Calculations on the N$_{O}$–La$_{Zr}$ center in zircon (O$_{4}$SiZr) (charge +1, spin 1/2, about C1 symmetry, nucleus: Si with 3 O at 1.59 to 1.60 Å and 1 N at 1.81 Å, 1.81 Å from the atom with the most spin) with DD-PBE0 on HSE06 geometries (remark: a lower, rearranged state exists; the isotropic part lacks core polarization) yield an isotropic ²⁹Si hyperfine coupling a of 7.34 MHz and an axial ²⁹Si hyperfine coupling b (A∥ = a + 2b) of -2.92 MHz. With HSE06 ΔSCF on r²SCAN+rVV10 geometries, we obtain for a C atom (in CH3; bonded to 3 H, and to Si of the surface; one of 2 alike) of reacted GaMe3 (split into CH3Ga (on N) and 2 × CH3 (on Si)) on clean β-Si$_{3}$N$_{4}$(10-10) slab (θ = 0.76 nm⁻²) (remark: its lab check passed, but had no case like this; other products may be lower) a core-level C 1s binding energy (from the vacuum level of the adsorbate-free surface, calibrated to one measured line) of 290.27 eV. With BEEF-vdW + harmonic transition-state theory on rescaled rev-vdW-DF2 geometries and vibrations, we obtain for out-diffusion of hydrogen at the (10-10) face of ruthenium (7 H per cell (10.1 nm⁻²), the most weakly bound one diffusing out from its most stable site within 2.15 Å depth to the most stable surface site while the others stay on the surface, no tunneling) (remark: not checked against measurements) a log10 of the rate constant in s⁻¹ (200 °C) of 11.1, a log10 of the rate constant in s⁻¹ (300 °C) of 11.4 and a log10 of the rate constant in s⁻¹ (400 °C) of 11.7. With LC-ωPBE-D3(BJ)/SMD//B3LYP-D4, we obtain for the aqueous cleavage of the Si-B bond of SiH2(OH)-BH3⁻ (a cluster model of boron-doped silicon) by water (helped by H3PO4) (3 additional explicit water molecules, 1 M etchant, direct pathway without adduct formation) (remark: this method missed its lab check) a Gibbs energy of the reactant complex relative to the separated reactants (25 °C) of 12.8 kJ/mol, a Gibbs energy of the first transition state relative to the separated reactants (H transfer, 25 °C) of 72.7 kJ/mol, a Gibbs energy of the intermediate relative to the separated reactants (with the bond whole, 25 °C) of 16.4 kJ/mol, a Gibbs energy of the second transition state relative to the separated reactants (Si-O forms and Si-B breaks, 25 °C) of 31.5 kJ/mol and a Gibbs energy of the product complex relative to the separated reactants (25 °C) of -56.4 kJ/mol. Calculations on P substituting for Ni at the metastable form of the coincidence interface of Si-terminated NiSi2(111) with N-terminated TiN(111) (one impurity atom per 0.88 nm², near-coincidence match of 7:12 surface cells, in-plane rotation 10.9°, misfit accommodated by straining TiN -2.8% and -2.8%) with PBEsol (remark: not checked against measurements; an idealized interface, with no sites tried inside the TiN; the clean interface may be only metastable) yield a segregation energy from a substitutional site in bulk NiSi2 (negative if bound) (most stable site) of -2.52 eV. With LAK on r²SCAN geometries, we obtain for an O atom (bonded to 2 In and 1 Ga; to 2 In and 2 Ga without the defect; 2.75 Å from the defect) at an O vacancy holding one H (charge +1; as H on metal; the missing O was bonded to 3 In and 1 Ga; nearest metals In at 2.0 Å, In at 2.1 Å, Ga at 2.4 Å, In at 2.6 Å and In at 3.8 Å) in amorphous In-Ga oxide (In:Ga = 1:1) (remark: such values missed their lab check; a learned potential made the glass) a quadrupole coupling C_Q of ¹⁷O of 5.32 MHz. With ωB97M-V//r²SCAN+rVV10 with a CCSD(T) cluster correction, we obtain for the reaction Ga(CH3)3(g) + H* → Ga(CH3)2* + CH4(g) (exchange with a surface group; the two bonds swap partners) at a surface Ge atom on Ge(001) surface with a 2×1 surface unit cell and H termination (periodic surface cell, 2.56 nm²) (remark: not checked against measurements) an activation barrier (from the adsorbed state) of 1.11 eV, a transition-state energy (relative to the separated reactants) of 0.60 eV, a reverse barrier (from the adsorbed products) of 1.96 eV and an overall barrier (largest rise from any state to a later one, desorption included) of 1.11 eV. Calculations on initially bare Si(111), with adatoms and rest atoms (2×2), after adsorbing 3.9 HCl per nm² (1.53 nm² cell) with r²SCAN+rVV10 (remark: a rebuilt layer, which a real surface needn't reach; from a provisional projection) yield a mean H-Si ICOHP (added H bonded to 1 Si) of -6.18 eV and a mean H-Si bond order ICOBI (added H bonded to 1 Si) of 0.94. With HSE06, we obtain for the Li$_{i}$–Mg$_{Si}$ center in alpha-quartz O$_{2}$Si (P3$_{2}$21) (charge 0, spin 1/2, about C1 symmetry, nucleus: Si with 4 O at 1.60 to 1.63 Å, 3.32 Å from the atom with the most spin) a net spin on the atom (in its Voronoi cell) of 0.000 electrons. With r²SCAN with HSE06 band edges, we obtain for Li$_{Hf}$ in HfO$_{2}$ (P4$_{2}$/nmc) (remark: not converged with the cell's size; the host's gap may be too narrow; the carriers probably lie mostly on the host's atoms) a transition level above valence band (+2/+1) of 0.76 eV, a transition level below conduction band (+2/+1) of 5.61 eV, a transition level above valence band (+1/-1) of 1.49 eV, a transition level below conduction band (+1/-1) of 4.88 eV, a transition level above valence band (-1/-3) of 1.57 eV and a transition level below conduction band (-1/-3) of 4.79 eV. With r2SCAN, we obtain for Be on Ni's site in amorphous Ni50Zr50 (mean over sites) (remark: not checked against measurements; a learned potential made the glass; only 2 sites gave a value) a substitution energy (against bulk Be and bulk Ni) of 0.88 eV. With transition-state theory on PBEsol with r²SCAN+rVV10's prefactor, we obtain for Sb/Pt(100), single adatom at a close-packed step (remark: the same calculation in r2SCAN+rVV10 missed its lab check on barriers; the prefactor is assumed, and may be tenfold off) a rate per path of descending the step by exchange (25 °C) of 9.3e-13 s⁻¹, a rate per path of descending the step by exchange (100 °C) of 7.6e-08 s⁻¹, a rate per path of descending the step by exchange (250 °C) of 0.030 s⁻¹ and a rate per path of descending the step by exchange (400 °C) of 38 s⁻¹. With ωB97M-V with measured sublimation enthalpies, we obtain for the reaction Ir(CH2CHCH2)(CO)3(g) + 7/2 H2(g) → Ir(s) + 3 CO(g) + 3 CH4(g) (remark: this method missed its lab check) a reaction enthalpy at 298 K of -2.12 eV. Calculations on P on Si's site next to a vacancy of Si in 4H-SiC (P63mc) (in its lowest form at each charge) with DD-r²SCAN (remark: not checked against measurements) yield a lowest principal value of the elastic dipole (positive if it expands the crystal) (charge -2, Fermi level at the valence band top) of -2.9 eV, a middle principal value of the elastic dipole (positive if it expands the crystal) (charge -2, Fermi level at the valence band top) of 1.0 eV and a highest principal value of the elastic dipole (positive if it expands the crystal) (charge -2, Fermi level at the valence band top) of 9.0 eV. Calculations on a Ga atom (bonded to 4 O; 3.81 Å from the defect) at an O vacancy holding one H (charge -1; as H on metal; the missing O was bonded to 1 Ga and 3 Zn; nearest metals Zn at 1.8 Å, Zn at 1.9 Å, Ga at 2.3 Å, Zn at 2.4 Å and Zn at 3.3 Å) in amorphous Ga-Zn oxide (Ga:Zn = 1:2) with r2SCAN (remark: not checked against measurements; a learned potential made the glass; metals trap two of the electrons, and in HSE06 such forms are almost never as stable as charge +1; includes a lasting rearrangement of the glass; without the cell's charged background, about 0.2 eV higher per unit of positive charge; with the core hole its sign may differ) yield an initial-state Ga 1s binding-energy shift (relative to its element's mean in the defect-free film) of -0.63 eV and an initial-state Ga 1s binding-energy shift (relative to the same atom without the defect) of -0.08 eV. Calculations on vacancy-mediated migration of Ir in Al$_{3}$Nb (I4/mmm) (on the Al sublattice, in a pair with one Al vacancy) with optB86b-vdW on r²SCAN geometries (remark: not checked against measurements; activation energies built on it missed their lab check) yield a migration barrier (within the (001) plane) of 1.71 eV, a upper bound on the migration barrier (in all three dimensions) of 1.85 eV and a top of the highest hop in which the guest moves (above the lowest guest-vacancy pair) of 1.71 eV. With ωB97M-V//r²SCAN+rVV10, we obtain for H$_{2}$O$_{2}$ adsorbed on hydroxylated wurtzite ZnO(0001) with 5.6 bridging OH per nm² (coverage 0.92 per nm², reacted: split into O2H (on Zn) and H (on O), 1 O-H bond opened) (remark: not checked against measurements; the slab has an unscreened polarization field; other products may be lower) a reactive adsorption energy from the gas (negative if exothermic) of -1.52 eV. Calculations on a short-circuited Rh(111)/Hf$_{0.5}$Zr$_{0.5}$O$_{2}$(111)/Rh(111) capacitor with the film in the ferroelectric Pca2_1 phase (6 cation planes thick, ordered alloy, fcc Rh strained to fit the film, abrupt single-domain model, polarization counted from cubic fluorite, with 1 O removed for each outermost cation at its top interface) with PBEsol on r²SCAN+rVV10 geometries (remark: not checked against measurements; such voltages were far off in lab checks, mostly with the wrong sign) yield a built-in voltage (top electron barrier minus bottom, at zero displacement field) of -0.45 V. Calculations on diffusion of the interstitial O along the (113) twin boundary in C54 TiSi2 (with a the shortest axis and c the longest) with RPBE (remark: not checked against measurements) yield a segregation energy from the same defect in bulk TiSi2 (negative if bound) of -1.97 eV. With PBEsol ΔSCF on r²SCAN+rVV10 geometries, we obtain for a C atom (bonded to 2 H, C and S) of intact adsorbed EtSH on bare, unpassivated amorphous Al$_{2}$O$_{3}$ (θ = 0.90 nm⁻²) (remark: not checked against measurements; one small patch, and a learned potential made the glass; at best metastable, as a reacted form is lower) a core-level C 1s binding-energy shift (relative to C bonded to 2 H, C and S in gaseous EtSH) of 0.21 eV. Calculations on V_O with NH added, near the amorphous Al$_{2}$O$_{3}$/amorphous In$_{3}$GaZn$_{2}$O$_{8}$ interface (a-In$_{3}$GaZn$_{2}$O$_{8}$ side of interface 1, d = 0.4 Å) with TASK (remark: one site in one model; a metastable level in HSE06; the glass itself may hold the carrier; the passivant doesn't stay bonded at the defect; includes a wider rearrangement of the stack; its depth differs with its charge; the same calculation in HSE06 missed its lab check) yield a transition level above valence band of amorphous In3GaZn2O8 (+4/+3) of 0.15 eV. Calculations on Se$_{O}$ in ferroelectric LiNbO$_{3}$ with r2SCAN yield a Bader charge of the Se atom (defect charge +4) of 1.01 e, a Bader charge of the Se atom (defect charge +2) of 0.00 e and a Bader charge of the Se atom (defect charge 0) of -0.91 e. Calculations on Hf on Ga's site near the interface of amorphous HfO2 on amorphous InGa3Zn2O8 (1.3 Å into the amorphous InGa3Zn2O8 from interface 1, at a site bonded to 5 O, Fermi level at the VBM of amorphous InGa3Zn2O8, against hcp Hf and α-Ga) with HSE06 (remark: one site in one model; includes a wider rearrangement of the stack; not converged with the cell's size; a hybrid's energy for a metal is a doubtful reference; not checked against measurements) yield a formation energy (charge +1) of -7.75 eV. Calculations on the SiHF$_{3}$ + BH$_{3}$ → SiH$_{2}$F$_{2}$ + BH$_{2}$F ligand-exchange transition state in the gas phase (on the singlet surface) with ωB97X-D3(BJ) yield a Si-F distance (breaking bond) of 1.79 Å, a Si-F Mayer bond order (breaking bond) of 0.65, a B-H distance (breaking bond) of 1.28 Å, a B-H Mayer bond order (breaking bond) of 0.58, a Si-H distance (forming bond) of 1.71 Å and a Si-H Mayer bond order (forming bond) of 0.41. With HSE06, we obtain for Mo$_{i}$ in ordered AlSb$_{0.5}$As$_{0.5}$ (P-4m2) (ordered alloy) (remark: a lower state may be missing; a further charge may be stable; a charge may not be stable; this method missed its lab check) a highest stable charge of 2 e. Calculations on the v$_{Al}$–Zn$_{Al}$ center in w-AlN (net spin moment: 3 μB for charge +1, 2 μB for charge 0) with DD-r²SCAN (remark: the same atoms are lower as another defect; the spin is unsure; may be a broken-symmetry spin state) yield a mass-weighted displacement ΔQ between the charge states (+1/0) of 2.07 amu^½ Å and a largest displacement of an atom between the charge states (+1/0) of 0.23 Å. With RPBE, we obtain for CoAl (Pm-3m) (under a constant hydrostatic pressure of 4 GPa, in shear on (110) along [001], other stresses relaxed, stress and strain counted from the hydrostatic state) a true shear stress (at 1.4% shear strain) of 2.03 GPa, a true shear stress (at 3.5% shear strain) of 5.03 GPa, a true shear stress (at 7% shear strain) of 9.70 GPa, a true shear stress (at 10.5% shear strain) of 13.8 GPa, a true shear stress (at 14% shear strain) of 17.1 GPa and a true shear stress (at 17.5% shear strain) of 19.5 GPa. With LAK on r²SCAN geometries, we obtain for an In atom (bonded to 5 O; to 6 O without the defect; 2.33 Å from the defect) at an O vacancy (charge 0; the missing O was bonded to 1 In, 2 Ga and 1 Zn; nearest metals Ga at 1.5 Å, Zn at 1.7 Å, Ga at 2.3 Å, In at 2.3 Å and Ga at 3.5 Å) in amorphous InGaZnO_x (In/Ga/Zn molar ratio 1/4/1) (remark: such values missed their lab check, which had only other elements; a learned potential made the glass) a quadrupole coupling C_Q of ¹¹⁵In of 126 MHz. With r²SCAN+rVV10, we obtain for the reaction In-O + NH3 → In-NH2 + H-O of one molecule with one In-O bond in amorphous InGaZnO4 (at one 2.27 Å bond picked for a low product, with the attacked In bonded to 5 O, and the leaving O to 1 Ga, 2 Zn and 1 In at angles of 90°, 95° and 118° to the bond) (remark: a learned potential made the glass; other bonds change too; includes a lasting rearrangement of the glass) a zero-point correction to the energy of the molecule beside the bond before it reacts (relative to the free gas and the empty glass) of 0.13 eV. With HSE06, we obtain for Cd on Zr's site in monoclinic ZrO2 (P21/c) (net spin 2 μB at charge +2 and 1 μB at charge +1) (remark: the same atoms are lower as another defect; the host itself traps this carrier about as well) a transition level above valence band (+2/+1) of 0.34 eV and a transition level below conduction band (+2/+1) of 4.95 eV. Calculations on H* on Si-terminated NiSi$_{2}$(111) with Cl preadsorbed at a coverage of 7.8 nm⁻² (cell cross-section 1.15 nm^2) with r²SCAN+rVV10//rev-vdW-DF2 (remark: the same calculation in rev-vdW-DF2 missed its lab check on clean surfaces) yield a formation energy (against H2(g)) of 0.09 eV and a change in adsorption energy from the clean surface (positive if weaker) of 0.50 eV. Calculations on the reaction Y-O + HBr → Y-Br + H-O of one molecule with one Y-O bond in glassy Y$_{2}$O$_{3}$ (one typical reaction site, bond length 2.2 Å, first shell of the attacked Y: 6 O, of the leaving O: 4 Y at 104°, 106° and 134° to the bond) with PBE0-D3(BJ) on r²SCAN+rVV10 geometries (remark: a learned potential made the glass; the molecule falls apart with no barrier; the attacked bond doesn't fully break) yield a calculated gap of the cell at Γ (in the product) of 5.66 eV.